{"compound": "Na2CdHfSe2Te2", "space_group": "Fmm2, orthorhombic", "method": "MACE-MPA-0 (machine-learned potential)", "arithmetic mean of the Voigt and Reuss shear moduli [GPa]": 6.41, "aggregate Young's modulus Y (VRH) [GPa]": 17.56, "Hill-averaged Poisson ratio": 0.371, "aggregate compressional wave velocity VP [km s⁻¹]": 2.669, "transverse wave speed cT in a polycrystalline solid [km s⁻¹]": 1.210, "Debye temperature (elastic) [K]": 123.5}
{"compound": "Sc4Zn3Si", "space_group": "R-3m, rhombohedral", "method": "DFT (PBEsol)", "compression modulus [GPa]": 88}
{"compound": "KYIn2I2Cl4", "space_group": "P1", "method": "DFT (r2SCAN)", "enthalpy of formation [eV atom⁻¹]": -1.7}
{"compound": "In2AlGaP2Sb2", "space_group": "Cm, monoclinic", "method": "DFT (LDA)", "volume [A^3/atom]": 26}
{"compound": "MnPt8", "space_group": "I4/mmm, tetragonal", "system": "[100], [001] shear strain component = +6.75%", "method": "hybrid DFT (HSE06)", "density of states N(E) averaged over approximately EF ± 0.2 eV [states/eV per atom]": 0.571, "spin polarisation in the vicinity of the Fermi level [%]": 2.49, "largest on-site spin moment [μ_B]": 4.315}
{"compound": "Zr3Ga5", "space_group": "Pmmm, orthorhombic", "system": "lattice parameters set to Ti3Ga5 values", "method": "DFT (PBEsol)", "density of states N(E) averaged over approximately EF ± 0.2 eV [states/eV per atom]": 0.382}
{"compound": "TiCuZnIn", "space_group": "F-43m, cubic", "method": "MACE-MPA-0 (machine-learned potential)", "aggregate compressional wave velocity VP [km s⁻¹]": 4.225, "transverse wave speed cT in a polycrystalline solid [km s⁻¹]": 2.086, "Debye temperature (elastic) [K]": 277.4}
{"compound": "TaRuVN3", "space_group": "P3, trigonal", "method": "SCAN+rVV10", "remark": "doubtful: it includes the strain energy of another functional's geometry", "enthalpy of formation [eV atom⁻¹]": -0.7}
{"compound": "SrIrZn2", "space_group": "R3m, rhombohedral", "method": "hybrid DFT (HSE06)", "volume [A^3/atom]": 23}
{"compound": "ordered ZrS0.25Te1.75", "space_group": "P3m1, trigonal", "method": "r²SCAN+rVV10", "compression modulus [GPa]": 31}
{"compound": "ZnCdAt4", "space_group": "P2221", "method": "PET-MAD-S 1.6 (machine-learned potential)", "enthalpy of formation [eV atom⁻¹]": -0.7}
{"compound": "In3GaTe2SeS", "space_group": "Cm, monoclinic", "method": "PET-OMat-S+D3(BJ) (machine-learned potential)", "enthalpy of formation [eV atom⁻¹]": -0.4}
{"compound": "RbN3", "space_group": "R-3m, rhombohedral", "method": "DFT (PBEsol)", "elastic stiffness c33 [GPa]": 39.14, "elastic stiffness c44 [GPa]": 2.80, "Hill-averaged Poisson ratio": 0.383, "aggregate compressional wave velocity VP [km s⁻¹]": 3.032, "transverse wave speed cT in a polycrystalline solid [km s⁻¹]": 1.322, "Debye temperature (elastic) [K]": 156.0}
{"compound": "Rb2BaSrSb2", "space_group": "P-4m2", "method": "DFT (PBEsol)", "elastic stiffness c13 [GPa]": 12.45, "elastic stiffness c33 [GPa]": 35.92, "elastic stiffness c44 [GPa]": 6.88, "Hill-averaged Poisson ratio": 0.315, "aggregate compressional wave velocity VP [km s⁻¹]": 2.862, "transverse wave speed cT in a polycrystalline solid [km s⁻¹]": 1.487}
{"compound": "LaScGe2O7", "space_group": "C2, monoclinic", "method": "GW (G0W0 from r²SCAN)", "calculated E_gap [eV]": 6.3}
{"compound": "Hf2SnSb3", "space_group": "P-4m2, tetragonal", "method": "AM05", "density of states N(E) averaged over approximately EF ± 0.4 eV [states/eV per atom]": 0.351}
{"compound": "ordered Si0.5Ge0.25Sn0.25", "space_group": "P-4m2, tetragonal", "method": "PET-OMAD-S (machine-learned potential)", "arithmetic mean of the Voigt and Reuss shear moduli [GPa]": 36.15, "aggregate Young's modulus Y (VRH) [GPa]": 91.68, "elastic stiffness c11 [GPa]": 120.3, "elastic stiffness c12 [GPa]": 28.16, "elastic stiffness c13 [GPa]": 49.13, "elastic stiffness c33 [GPa]": 98.89}
{"compound": "CuCd2GaSe4", "space_group": "I-42m, tetragonal", "method": "GW (G0W0 from r²SCAN)", "calculated smallest direct gap [eV]": 0.803}
{"compound": "Hf3Te2", "space_group": "I4/mmm, tetragonal", "system": "uniaxially strained by +1.5% along [100]", "method": "r²SCAN+D3(BJ)", "calculated E_gap [eV]": 0.0}
{"compound": "ordered WS1.5Te0.5", "space_group": "P3m1, trigonal", "system": "uniaxially strained by -2% along [11-20]", "method": "rev-vdW-DF2", "calculated smallest direct gap [eV]": 1.109}
{"compound": "HfThCl8", "space_group": "I-4m2, tetragonal", "system": "+1.5% isotropic strain within the (110) plane", "method": "optB86b-vdW", "calculated E_gap [eV]": 3.3}
{"compound": "antiperovskite Sr3NSb", "space_group": "Pm-3m, cubic", "method": "PET-OMAD-S (machine-learned potential)", "compression modulus [GPa]": 50}
{"compound": "MgZnSiO4", "space_group": "Cmc2_1, orthorhombic", "method": "hybrid DFT (HSE06)", "volume [A^3/atom]": 9}
{"compound": "K2ZrTeO6", "space_group": "Fm-3m, cubic", "method": "DFT (PBEsol)", "volume [A^3/atom]": 13}